Simulation summary

formula	system	theory	remark	εF − εv [eV]	optical effective mass of the conduction electrons [m₀]	plasma energy Ep without background dielectric screening [eV]
chlorine-doped Ga₂O₃ in the α (R-3c) phase (Cl on 2.08% of O sites, 1.3×10²¹ Cl atoms per cm³)	periodic dopants in the neutral charge state, lattice vectors of the r2SCAN-relaxed undoped host, spin-orbit effects omitted	TASK on r2SCAN geometries	the same calculation in HSE06 missed its lab check	5.784	0.449	1.99
α-Ga₂O₃ (R-3c) doped with Sn on 1.56% of the Ga sites (6.5×10²⁰ cm⁻³)	periodic dopants in the neutral charge state, lattice vectors of the r2SCAN-relaxed undoped host, spin-orbit effects omitted	TASK on r2SCAN geometries	the same calculation in HSE06 missed its lab check	5.305	0.396	1.50